- Ru(0001) (clean surface), surface Ru atom (bonded to H and 9 Ru; level with the adsorbate-free surface's top heavy atom; one of 3 alike) beside the adsorbed product of the step H2O → OH* + H* (H2O dissociates at a bond to H), coverage 0.99 per nm²: r2SCAN+rVV10 (remark: the product may have lower forms) d(Ru–H) 1.91 Å, minimum Ru–Ru bond length 2.59 Å, longest Ru–Ru bond length 2.73 Å
- pristine RuAl(110), surface Ru atom (bonded to H, 6 Al and 4 Ru, and to C of the adsorbate; level with the adsorbate-free surface's top heavy atom; one of 4 alike) beside intact adsorbed Ta(NMe2)5, coverage 1.00 per nm²: r2SCAN+rVV10 (remark: at best metastable, as a reacted form is lower) d(Ru–H) 1.96 Å, min. Ru-Al bond distance 2.56 Å, length of the longest ruthenium–aluminum bond 2.63 Å, minimum Ru–Ru bond length 2.95 Å, longest Ru–Ru bond length 3.09 Å, Ru(surface)-C(adsorbate) bond distance 2.56 Å